DFT results

Fe2CoNi8 (space group C2/m, #12); PBEsol; N(E) within ~0.4 eV of E_F: 1.090 states/eV per atom; DOS spin polarization near E_F: -50.03 %; maximum site-projected spin moment: 2.666 μ_B
rutile SnO2, +1.6% uniaxial strain along [110]; HSE06; average lateral strain: -0.197 %
TiIrGe (space group P-62m, #189); LAK (remark: doubtful: it includes the strain energy of another functional's geometry); E_f: -0.75 eV atom⁻¹
BaSrNiVO6 (space group F-43m, #216); TM; total magnetic moment per atom: 0.10 μ_B/atom